Computed values

monoclinic HfO2 [P21/c], Nb on Hf's site next to interstitial H, charge -1, spin 1/2, about C1 symmetry, nucleus: Hf with 7 O at 2.07 to 2.26 Å, 3.5 Å from the atom with the most spin by HSE06 (remark: hardly checked against measurements for such a metal; the isotropic part lacks core polarization) -> ¹⁷⁷Hf HFC principal value A_ii (lowest in magnitude) 6.95 MHz, intermediate-magnitude principal value of the ¹⁷⁷Hf hyperfine tensor 7.44 MHz, ¹⁷⁷Hf A-tensor eigenvalue of largest magnitude 7.61 MHz
gaseous MoCp2, name: bis(cyclopentadienyl)molybdenum by binary-encounter-Bethe (BEB) theory on G0W0 levels//ωB97X-D3(BJ) (remark: not checked against measurements) -> peak total electron-impact ionisation cross-section 32.4 Å², electron energy at the peak of the ionisation cross section 68 eV
B1 magnesium monoxide, N_O-Ti_Mg complex, charge -1, spin 1, about C2 symmetry, nucleus: Mg with 1 N at 2.07 Å and 5 O at 2.13 to 2.15 Å, 2.93 Å from the atom with the most spin, mean of 2 alike by HSE06 (remark: the isotropic part lacks core polarization) -> smallest-magnitude principal value of the ²⁵Mg hyperfine tensor -0.26 MHz, principal value of A(²⁵Mg) with the second-largest magnitude -0.30 MHz, ²⁵Mg principal hyperfine coupling constant of largest magnitude -0.74 MHz
TiB2 [P6/mmm], Mn migration by the interstitial mechanism by r2SCAN -> Bader charge on Mn in the most stable configuration -0.01 e, μ(Mn) in the lowest-energy state 0.71 Bohr magnetons, ground-state relaxation volume 16.4 Å3, nearest manganese-titanium separation in the lowest-energy state 1.79 angstrom, nearest manganese-boron separation in the lowest-energy state 1.94 angstrom